First-principles data

formula & system & method & result \\
\hline
cubic titanium carbide & external pressure of 12 GPa & MS2 & electronic density of states near the Fermi level (within about 0.2 eV) 0.128 states/eV per atom \\
MAX-phase Ti2AlN & -2% isotropic strain within the (0001) plane & GGA-PBEsol & electronic density of states near the Fermi level (within about 0.2 eV) 0.447 states/eV per atom; strain energy Es 11.89 meV per atom; avg. in-plane stress (+ = tension) -7.611 GPa \\